Computed values

Within HSE06, the (100) surface of Bi2MgSr2 (space group Cmc2_1) (4.9 Å thin film) is found to have an ionisation energy of 4.04 eV. The (010) surface of SnAg2Se3 (space group Cmc2_1) (11.0 Å thin film) was studied in LDA, where its ionisation energy equals 5.57 eV.